According to HSE06 hybrid DFT, RbTeS2 in P1 has an elastic-constant Debye temperature TD of 127.0 K.
According to DFT (PBEsol), Li2TeF6 in P-31m has an elastic-constant Debye temperature TD of 404.9 K.
At the HSE06 hybrid DFT level, CaCdV2O7 in C2 shows an elastic-constant Debye temperature TD of 392.8 K.
At the r2SCAN meta-GGA level, TiP4 in Cmmm shows an elastic-constant Debye temperature TD of 572.2 K.
At the DFT (PBEsol) level, Sc2LiAl2 in P4/mbm shows an elastic-constant Debye temperature TD of 445.4 K.
At the DFT (PBEsol) level, Ti2NbMo3 in Amm2 shows an elastic-constant Debye temperature TD of 377.6 K.
According to DFT-LDA, Fe2Pd5Pt in I4/mmm has an elastic-constant Debye temperature TD of 368.1 K.
According to DFT (PBEsol), PbBiO2F in P21/m has an elastic-constant Debye temperature TD of 180.7 K.
At the PET-OMat-S (machine-learned potential) level, Ta2V2GaGe in C2/m shows an elastic-constant Debye temperature TD of 380.3 K.
At the DFT (PBEsol) level, Sc4AlInN6 in Cmmm shows an elastic-constant Debye temperature TD of 796.0 K.
According to PET-OMat-S (machine-learned potential), Zr3TiCo2Ge2 in Pm has an elastic-constant Debye temperature TD of 376.3 K.
According to PET-OMat-S+D3(BJ) (machine-learned potential), RbAgS3 in C2/c has an elastic-constant Debye temperature TD of 155.2 K.
According to HSE06 hybrid DFT, SnGe2SiSe4S4 in P2 has an elastic-constant Debye temperature TD of 205.7 K.
At the HSE06 hybrid DFT level, CsRb3Pd2Se4 in Cm shows an elastic-constant Debye temperature TD of 171.3 K.
At the EAM (force field) level, MoW2Pt12 in I4/m shows an elastic-constant Debye temperature TD of 194.3 K.
According to SevenNet-l3i5 (machine-learned potential), Ba2SrLu4O9 in R32 has an elastic-constant Debye temperature TD of 348.8 K.